Computed values

Q: What does r2SCAN+SOC give for the (001) surface of La2WN4 [Fddd] (6.6 Å film)?
A: The IP is 5.06 eV.

Task: estimate the PBEsol result for the (010) surface of RbNa5As2 [Immm] (4.5 Å film).
Answer: IP 2.67 eV

Task: estimate the PBEsol result for the ZnSnO2 (001) surface [P-1, No. 2] (22.2-Å-thick slab).
Answer: IP 5.35 eV

Q: What does HSE06+SOC give for a neutral Se vacancy (next to 1 Mo and 2 Nb) in a sheet of NbMo2Se6 (27-atom cell) (remark: doubtful)?
A: The IP is 5.73 eV.

Q: What does HISS give for an isolated sheet of MoO2Cl2 [Cc, No. 9] (2-layer slab)?
A: The IP is 9.54 eV.

Task: estimate the r2SCAN result for the Bi3AsTe3 (010) surface [P21/m, No. 11] (8.6-Å-thick slab).
Answer: IP 4.77 eV

Task: estimate the HSE06 result for an isolated sheet of Mn2GeBr6 [C2/m, No. 12] (1-layer-thick film).
Answer: IP 6.91 eV

Q: What does HISS give for the AlCd2AgSe4 (100) surface [I-42m, No. 121] (9.0-Å-thick slab)?
A: The IP is 6.77 eV.

Q: What does mBEEF give for the (100) surface of Cd4HgSe5 [I-4m2] (8.6 Å film)?
A: The IP is 6.00 eV.

Task: estimate the rev-vdW-DF2 result for Sb substituting for Pt (next to 6 S) in a sheet of Pt3SeS5 (1 in 9) (remark: doubtful).
Answer: IP 4.76 eV

Q: What does HSE12s give for a (100) surface slab of CdK2SiTe4 (~13 Å thick, indexed on the ordered crystal's axes, outermost Te replaced by S)?
A: The IP is 5.66 eV.

Q: What does HSE06 give for the Cd3Se2Te (100) surface [Imm2, No. 44] (13.2-Å-thick slab)?
A: The IP is 6.07 eV.

Q: What does HSE06 give for the AlInCu2Te4 (100) surface [I-42m, No. 121] (9.1-Å-thick slab)?
A: The IP is 5.03 eV.

Task: estimate the HSE06 result for a neutral vacant Zn site (VZn) in a sheet of ZnSnSeTe (periodic cell with 36 atoms) (remark: doubtful).
Answer: IP 6.20 eV

Q: What does PBEsol give for the Ag2SeO4 (001) surface [Fddd, No. 70] (15.7-Å-thick slab)?
A: The IP is 6.20 eV.

Q: What does HSE06 give for the ZnLiNaSe2 (010) surface [C2/m, No. 12] (4.0-Å-thick slab)?
A: The IP is 5.70 eV.